According to LDA on r2SCAN+rVV10 geometries, a slab model of the tetragonal Hf0.5Zr0.5O2 (001) surface (P42/nmc, free-standing, 6 cation layers) (3.6 x 3.6 x 5.2 Å reference cell for hkl, interleaved Hf and Zr planes, top and bottom surfaces each with 3 H2O adsorbed per 26 Å² cell) (remark: not checked against measurements; the film left that phase as it relaxed, and what it became depends on the search) has an excess energy per surface area (mean of both faces, relative to the crystal and free H2O at 0 K) of -1.119 J/m² and an energy relative to the bulk monoclinic (P21/c) phase and free H2O at 0 K of -213.8 meV per cation.
At the ωB97M-V/C-PCM//B3LYP-D4 level, the Ge–Cl cleavage reaction of Ge(OH)3-Cl with OH⁻ in water (with 3 extra explicit water molecules and 1 M etchant, via an associative route) (remark: this method missed its lab check; the change with temperature is unreliable) shows a log10 of the Eyring rate per bond in s⁻¹ (80 °C, 1 mol/L of etchant) of 7.9.